Zr₂TiS₄Se₂ in P3m1, +2% axial strain in the [11-20] direction by HSE06+D3 → average transverse strain -0.304 %